First-principles data

Task: estimate the r2SCAN meta-GGA result for PdSc2B6 (space group Pbam, orthorhombic).
Answer: unscreened intraband plasma energy 2.58 eV, minimum unscreened plasma energy over polarizations 2.01 eV, lowest bulk plasmon energy 19.91 eV, absorptance averaged over the solar spectrum in the opaque limit 49 %, luminous transmittance T_lum for a 10 nm thin film 28 % and spectral extent of optical hyperbolicity 0.00 eV

Q: What does r2SCAN meta-GGA give for Sr2Cu4GaSn3 (space group P-4m2)?
A: The abs(C_Q) for Ga is 19.9 MHz and the highest nuclear quadrupole resonance frequency of gallium is 9.97 MHz.